Formula  Space group  Method  Result
half-Heusler SnPdZr  -  r2SCAN meta-GGA  zirconium 4d occupation number per atom 2.9; occupied Zr 4d band center relative to the valence band maximum -2.04 eV; palladium 4d occupation number per atom 9.2; occupied Pd 4d band center relative to the valence band maximum -3.88 eV; tin 5s occupation number per atom 1.4; occupied Sn 5s band center relative to the valence band maximum -7.55 eV
PdCrTiO6  P42nm  r2SCAN meta-GGA  oxygen 2p occupation number per atom 4.8; occupied O 2p band center relative to the valence band maximum -3.67 eV
orthorhombic ZnBa$_2$S$_3$  Pnma  r²SCAN+rVV10  barium 5p occupation number per atom 6.0; occupied Ba 5p band center relative to the valence band maximum -11.76 eV; zinc 3d occupation number per atom 10; occupied Zn 3d band center relative to the valence band maximum -6.01 eV; sulfur 3p occupation number per atom 5.4; occupied S 3p band center relative to the valence band maximum -1.43 eV
Sr8CuIn2  C2/m  r2SCAN meta-GGA  copper 3d occupation number per atom 9.9; normalized first moment of the occupied Cu 3d projected density of states about E$_F$ -2.46 eV; indium 5s occupation number per atom 1.7; normalized first moment of the occupied In 5s projected density of states about E$_F$ -5.02 eV; indium 5p occupation number per atom 3.8; normalized first moment of the occupied In 5p projected density of states about E$_F$ -0.89 eV
tetragonal Ga$_2$Nb$_2$Ti  P4/mbm  r2SCAN meta-GGA  gallium 4p occupation number per atom 2.3; normalized first moment of the occupied Ga 4p projected density of states about E$_F$ -2.59 eV
orthorhombic Ga$_3$PdSc$_4$  Pmm2  r2SCAN meta-GGA  gallium 4p occupation number per atom 2.6; normalized first moment of the occupied Ga 4p projected density of states about E$_F$ -2.36 eV
trigonal GeB$_2$O$_3$F$_2$  P31m  r²SCAN+rVV10  germanium 4s occupation number per atom 1.8; occupied Ge 4s band center relative to the valence band maximum -3.97 eV; germanium 4p occupation number per atom 1.1; occupied Ge 4p band center relative to the valence band maximum -3.42 eV; boron 2p occupation number per atom 1.0; occupied B 2p band center relative to the valence band maximum -6.52 eV
tetragonal NiFe$_5$  P4/mmm  r2SCAN meta-GGA  iron 3d occupation number per atom 6.7; normalized first moment of the occupied Fe 3d projected density of states about E$_F$ -2.66 eV; nickel 3d occupation number per atom 8.8; normalized first moment of the occupied Ni 3d projected density of states about E$_F$ -2.36 eV
orthorhombic HfSm$_2$S$_5$  Pnma  r2SCAN meta-GGA  samarium 5d occupation number per atom 1.8; hafnium 5d occupation number per atom 2.6; sulfur 3p occupation number per atom 4.7; occupied S 3p band center relative to the valence band maximum -2.55 eV
tetragonal CuRuBa$_2$N  P4/mmm  r²SCAN+rVV10  nitrogen 2p occupation number per atom 4.1; normalized first moment of the occupied N 2p projected density of states about E$_F$ -3.95 eV
hexagonal AlV$_3$Nb$_2$  P6$_3$/mmc  r2SCAN meta-GGA  niobium 4d occupation number per atom 4.3; normalized first moment of the occupied Nb 4d projected density of states about E$_F$ -1.61 eV; vanadium 3d occupation number per atom 4.0; normalized first moment of the occupied V 3d projected density of states about E$_F$ -1.37 eV; aluminum 3p occupation number per atom 2.4; normalized first moment of the occupied Al 3p projected density of states about E$_F$ -2.61 eV
orthorhombic Hg$_2$Zn$_2$O$_2$(SO$_4$)$_2$·H$_2$O  Pbcm  r2SCAN meta-GGA  mercury 5d occupation number per atom 9.7; occupied Hg 5d band center relative to the valence band maximum -4.88 eV; zinc 3d occupation number per atom 10; occupied Zn 3d band center relative to the valence band maximum -3.92 eV; hydrogen 1s occupation number per atom 0.4; occupied H 1s band center relative to the valence band maximum -7.41 eV
monoclinic BiSr$_6$Sb$_2$P  P2$_1$/c  r²SCAN+rVV10  bismuth 6s occupation number per atom 1.8; occupied Bi 6s band center relative to the valence band maximum -9.53 eV; bismuth 6p occupation number per atom 5.0; occupied Bi 6p band center relative to the valence band maximum -0.81 eV; antimony 5s occupation number per atom 1.8; occupied Sb 5s band center relative to the valence band maximum -7.87 eV
cubic GaMnCrTa  F$\bar{4}$3m  r2SCAN meta-GGA  tantalum 5d occupation number per atom 4.1; normalized first moment of the occupied Ta 5d projected density of states about E$_F$ -2.56 eV; chromium 3d occupation number per atom 5.1; normalized first moment of the occupied Cr 3d projected density of states about E$_F$ -2.30 eV; manganese 3d occupation number per atom 5.9; normalized first moment of the occupied Mn 3d projected density of states about E$_F$ -1.74 eV
tetragonal GdOF  P4/nmm  r2SCAN meta-GGA  gadolinium 5d occupation number per atom 1.1; occupied Gd 5d band center relative to the valence band maximum -2.65 eV; gadolinium 4f occupation number per atom 7.1; occupied Gd 4f band center relative to the valence band maximum -2.11 eV; oxygen 2p occupation number per atom 4.8; occupied O 2p band center relative to the valence band maximum -1.44 eV
hexagonal Nb$_5$Ge$_3$C  P6$_3$/mcm  r2SCAN meta-GGA  carbon 2p occupation number per atom 3.1; normalized first moment of the occupied C 2p projected density of states about E$_F$ -4.37 eV
Fr4BiSbCl12  P4/mmm  r²SCAN+rVV10  bismuth 6s occupation number per atom 2.0; occupied Bi 6s band center relative to the valence band maximum -8.91 eV; bismuth 6p occupation number per atom 1.9; antimony 5s occupation number per atom 0.9; occupied Sb 5s band center relative to the valence band maximum -9.73 eV; antimony 5p occupation number per atom 2.2
Mg16PdAl12  Cm  r2SCAN meta-GGA  palladium 4d occupation number per atom 9.5; normalized first moment of the occupied Pd 4d projected density of states about E$_F$ -3.66 eV; aluminum 3p occupation number per atom 3.0; normalized first moment of the occupied Al 3p projected density of states about E$_F$ -3.25 eV
cubic V$_{23}$C$_6$  Fm$\bar{3}$m  r2SCAN meta-GGA  vanadium 3d occupation number per atom 3.9; normalized first moment of the occupied V 3d projected density of states about E$_F$ -1.77 eV; carbon 2p occupation number per atom 3.5; normalized first moment of the occupied C 2p projected density of states about E$_F$ -4.38 eV
Y4Te2SeS  P2/m  r²SCAN+rVV10  yttrium 4d occupation number per atom 2.2; tellurium 5s occupation number per atom 1.6; normalized first moment of the occupied Te 5s projected density of states about E$_F$ -12.65 eV; tellurium 5p occupation number per atom 4.6; normalized first moment of the occupied Te 5p projected density of states about E$_F$ -4.23 eV; selenium 4p occupation number per atom 4.5
orthorhombic RuNiNb  Amm2  r2SCAN meta-GGA  niobium 4d occupation number per atom 4.2; normalized first moment of the occupied Nb 4d projected density of states about E$_F$ -3.17 eV; nickel 3d occupation number per atom 8.8; normalized first moment of the occupied Ni 3d projected density of states about E$_F$ -2.21 eV; ruthenium 4d occupation number per atom 7.3; normalized first moment of the occupied Ru 4d projected density of states about E$_F$ -2.90 eV
Sr2CuGaO3S  P4/nmm  r2SCAN meta-GGA  oxygen 2p occupation number per atom 5.2; occupied O 2p band center relative to the valence band maximum -3.56 eV; sulfur 3p occupation number per atom 5.1; occupied S 3p band center relative to the valence band maximum -3.86 eV
orthorhombic PdCa$_2$Si$_3$  Fmmm  r2SCAN meta-GGA  palladium 4d occupation number per atom 9.4; normalized first moment of the occupied Pd 4d projected density of states about E$_F$ -3.38 eV; silicon 3p occupation number per atom 3.3; normalized first moment of the occupied Si 3p projected density of states about E$_F$ -2.84 eV
CaCu5-type Cu$_5$Sr  -  r2SCAN meta-GGA  copper 3d occupation number per atom 9.8; normalized first moment of the occupied Cu 3d projected density of states about E$_F$ -3.09 eV